Q: What does HISS give for NaLi3Be2TeS3 in Cm (remark: doubtful: the cell and its end members may not have kept one structure)?
A: The energy of mixing from NaLi3Be2S4 and NaLi3Be2Te4 in the Cm structure is 15.06 meV/atom.